First-principles data

* GdOF (space group R-3m): DFT-r2SCAN rms atomic displacement of gadolinium per Cartesian direction at 0 K 0.030 Å, rms atomic displacement of oxygen per Cartesian direction at 0 K 0.054 Å, rms atomic displacement of fluorine per Cartesian direction at 0 K 0.060 Å
* Ca4InO5 (space group I4/m): DFT-r2SCAN formation enthalpy -2.8 eV/atom
* fibrous red elemental phosphorus (space group P-1): r²SCAN+rVV10 mean on-site interatomic force constant (IFC) for P 193 N/m
* Ca3Ni7Zn2 (space group R-3m): DFT-r2SCAN electrical resistivity at 300 K 35 uOhm cm
* Ba6TeSe3S2 (space group C2/m): r²SCAN with spin–orbit coupling intrinsic σ/τ along the most conductive axis at 900 K 5.2e-05 ×10¹⁸ per Ω m s, intrinsic conductivity per relaxation time σ/τ at 900 K along the second most conductive axis 4.6e-05 ×10¹⁸ per Ω m s, σ/τ (no doping, third principal direction, T = 900 K) 3.2e-05 ×10¹⁸ per Ω m s
* LaCu3Ru4O12 (space group Im-3): DFT-r2SCAN phonon free energy Fph(50 K) 63 meV/atom, phonon free energy Fph(100 K) 62 meV/atom, phonon free energy Fph(200 K) 54 meV/atom, phonon free energy Fph(298 K) 38 meV/atom, phonon free energy Fph(600 K) -47 meV/atom, phonon free energy Fph(1000 K) -216 meV/atom
* Cs3Ho2Br9 (space group R-3c): r²SCAN+rVV10 cesium phonon band centre 46 cm⁻¹, holmium phonon band centre 110 cm⁻¹, bromine phonon band centre 96 cm⁻¹
* Ba4In6O13 (space group Iba2), free carriers (electrons): HSE06 with spin–orbit coupling 600 K Seebeck coefficient when doped to 1e+18 carriers per cubic centimeter -427 μV/K, 600 K Seebeck coefficient when doped to 1e+19 carriers per cubic centimeter -234 μV/K, 600 K Seebeck coefficient when doped to 1e+20 carriers per cubic centimeter -83 μV/K
* zincospiroffite (Zn2Te3O8): DFT-HSE06 ion-clamped dielectric constant 3.85, real part of the refractive index 1.96, Δn 0.239, below-bandgap Fresnel reflectance 0.105, αe 22.4 Å³ per formula unit
* Bi2GeS4 (space group R-3m), free carriers (electrons): r²SCAN with spin–orbit coupling (remark: The undoped crystal's own electrons and holes change the coefficient by 10 μV/K or more up to 10¹⁸ per cm³ at 600 K and up to 10¹⁹ at 900 K, and the second set's often at heavier doping and lower temperature too. Those values hang on the gap, and on giving electrons and holes the same relaxation time. r2SCAN usually makes a gap too narrow. HSE06 gives these bands a gap of 0.73 eV) max. power factor/τ (T = 300 K) 2.8 ×10¹⁰ W/(m K² s), max. power factor/τ (T = 600 K) 6.4 ×10¹⁰ W/(m K² s), max. power factor/τ (T = 900 K) 20 ×10¹⁰ W/(m K² s)
* TiOF2 (space group C2221): r²SCAN and r²SCAN+rVV10 na 1.858, refractive index nb (E ∥ b) 1.803, refractive index for light polarized along the c axis 2.089
* lithium zinc orthophosphate (space group Pna2_1): DFT-r2SCAN elastic stiffness constant C44 38.3 GPa, elastic stiffness constant C55 38.4 GPa, elastic stiffness constant C66 23.8 GPa
* Rh2MnAl (space group Fm-3m): DFT-r2SCAN rhodium phonon band centre 163 cm⁻¹, manganese phonon band centre 226 cm⁻¹, aluminum phonon band centre 285 cm⁻¹
* C4H3AgN2O (space group P2_1/c): r²SCAN+rVV10 rms atomic displacement of silver per Cartesian direction at 0 K 0.052 Å, rms atomic displacement of carbon per Cartesian direction at 0 K 0.063 Å, rms atomic displacement of oxygen per Cartesian direction at 0 K 0.076 Å, rms atomic displacement of nitrogen per Cartesian direction at 0 K 0.063 Å, rms atomic displacement of hydrogen per Cartesian direction at 0 K 0.134 Å
* Tl2HgSnSe4 (space group I-42m): DFT-r2SCAN (remark: signs depend on the cell's orientation) frequency-doubling coefficient d14 -20.6 pm/V
* K3BiO3 (space group I-43m): DFT-r2SCAN potassium phonon band centre 133 cm⁻¹, bismuth phonon band centre 101 cm⁻¹, oxygen phonon band centre 329 cm⁻¹